Calculated properties

Formula, Symmetry, System, Method, Remark, Result
adsorbate-free Mo(110), -, "Cl atom (bonded to Si, and to Mo of the surface) of intact adsorbed SiH2Cl2, θ = 0.89 nm⁻²", r2SCAN on r2SCAN+rVV10 geometries, "at best metastable, as a reacted form is lower", "Bader charge of Cl (ground state) -0.71 e; Bader charge of Cl (with the core hole, counting its charge) -0.10 e; adsorbate's gain of Bader electrons with the core hole (which overstates the charge transfer) 0.61"
ScAl7N8, "Cm, No. 8", "Cr interstitial defect, ordered alloy, under the most favorable growth conditions for the defect, Δμ_Cr = 0 eV relative to the elemental phase", r2SCAN with HSE06 band edges, a lower state may be missing; an unsure finite-size correction; not checked against measurements, formation energy with Fermi level at valence band top (charge +4) -3.10 eV; formation energy with Fermi level at valence band top (charge +3) -3.01 eV; formation energy with Fermi level at valence band top (charge +2) -0.52 eV; formation energy with Fermi level in mid gap 4.82 eV
one Cl atom replacing one O atom in amorphous In-Zn oxide (In:Zn atomic ratio 1:2), -, "charge +1, as a chloride ion, with Cl bonded to Zn at 2.42 Å, In at 2.50 Å, In at 2.56 Å, Zn at 2.75 Å", r2SCAN, a learned potential made the glass, "highest harmonic wavenumber of the defect's atoms, with the host held 314 cm-1; Bader charge of that Cl -0.66 e"
"bare NiSi(010), in the setting Pnma, whose b is the shortest axis", -, "C atom (bonded to O and W, and to Ni of the surface; one of 2 alike) of intact adsorbed W(CO)6, coverage 0.89 per nm²", r2SCAN ΔSCF on r2SCAN+rVV10 geometries, "its lab check passed, but had no case like this; the thin slab distorts; the surface is metastable, as it has a lower form; a bond of the surface opens", "core-level C 1s binding energy (from the Fermi level, calibrated to one measured line) 285.77 eV"
"β-Si3N4(0001) with 6.0 NH2 and 6.0 NH per nm², after replacing 6.0 NH2 per nm² by F", -, "removal of one surface atom as SiF4(g), 1.50 nm² cell", RPBE//r2SCAN+rVV10, not checked against measurements; an upper bound, "removal energy (at the easiest site found, with any ligands taken from the surface) 6.67 eV"
the gas-phase dissociation Rh(O2CH)3⁻ → Rh(O2CH)2⁻ + O2CH, -, -, ωB97M-V//ωB97X-D3(BJ), not checked against measurements, dissociation energy at 0 K 3.50 eV
SiH2N(CH3)2 adsorbed on Ru/Si-terminated CsCl-type RuSi(110), -, -, rev-vdW-DF2, -, longest Si-H bond length within the adsorbate 1.74 Å
Ni_5 cluster adsorbed on Cu(100), -, adsorbed without reacting with the surface, r2SCAN+rVV10, this method missed its lab check, energy of the heaped or upright form less the flat-lying form 0.03 eV